DFT results

A gallium monovacancy (VGa) in IGZO (InGaZnO$_4$) (P2/m, #10) (Ga and Zn ordered in rows, charge -3, atom: Ga with 5 O at 1.86 to 2.02 Å, 3.0 Å from the defect) was studied in r2SCAN ΔSCF (remark: such values missed their lab check, which had only other elements), where its ΔE$_B$(Ga 2p) relative to the perfect crystal equals -1.42 eV, its initial-state component of the gallium 2p XPS chemical shift, referenced to the defect-free host equals -1.42 eV and its final-state relaxation contribution to the Ga 2p BE shift from the perfect-lattice value equals 0.00 eV.